DFT-HSE06 predicts that the (010) surface of BaCuBiSe3 (P21/m) (10.4 Å film) has a calculated band gap of 1.6 eV.

PBEsol+DMFT gives the (311) surface of L12 MnPt3 (Pm-3m, no. 221) (4.7 Å film) a calculated band gap of 0.0 eV.

PBEsol+DMFT predicts that a two-dimensional crystal of Hf2VS4Se2 (C2/m, no. 12) (1 layer) has a calculated band gap of 0.0 eV.

DFT-HSE06 gives the (110) surface of Au3Cu2 (I4/mmm, no. 139) (8.0 Å film) a calculated band gap of 0.0 eV.

PBEsol+DMFT predicts that the (010) surface of Zr2NiSi2 (C2/m) (5.8 Å film) has a calculated band gap of 0.0 eV.

DFT-HSE06 predicts that the (110) surface of D03 Fe3Ge (4.0 Å film) has a calculated band gap of 0.0 eV.

HSE12s predicts that the (010) surface of ScBi3O6 (P21/c) (6.2 Å film) has a calculated band gap of 3.3 eV.

DFT-HSE06 gives the (001) surface of Ba3SnCl2 (Immm, no. 71) (13.7 Å film) a calculated band gap of 0.5 eV.